First-principles data

Compound & Space group & Case & Functional & Result \\
\hline
MgZrPd2 & P4/mmm & (110) surface, 6.8 Å film & mBEEF & density of states within about 0.2 eV of the Fermi level 0.486 states/eV per atom \\
Pd5Ag & P4/mmm & - & r2SCAN+SOC & density of states within about 0.4 eV of the Fermi level 1.306 states/eV per atom \\